Computed values

r²SCAN+rVV10 predicts that Rb3HS (P-1, #2) has a distance to the next valence band of 0.01 eV.

r2SCAN predicts that PbBi2Nb2O9 (Cmc21) has a distance to the next valence band of 0.00 eV.

r²SCAN+rVV10 gives C13H20BrNO2 (P-1) a distance to the next valence band of 0.07 eV.

r2SCAN gives rubidium lithium magnesium oxide (RbLiMgO2) (C2/m, #12) a distance to the next valence band of 0.00 eV.